Simulation summary

HSE06 hybrid DFT run on trigonal zirconium(IV) molybdate in #163 finished: calculated band gap = 4.49 eV
HSE06 hybrid DFT run on Rb2SrNpS4 in P2/m finished: calculated band gap = 2.30 eV